## CdGaSbTe (R3m, #160)
mBJ results
calculated minimum direct gap minus fundamental gap with the modified Becke–Johnson potential: 0.00 eV

## Cs₂CdGeTe₄ (I4̄2m, #121)
mBJ results
calculated minimum direct gap minus fundamental gap with the modified Becke–Johnson potential: 0.37 eV

## sodium lanthanum oxide Na₃LaO₃ (Pm3̄m, #221)
mBJ results
calculated minimum direct gap minus fundamental gap with the modified Becke–Johnson potential: 0.00 eV

## monoclinic indium tantalate
mBJ results
calculated minimum direct gap minus fundamental gap with the modified Becke–Johnson potential: 0.18 eV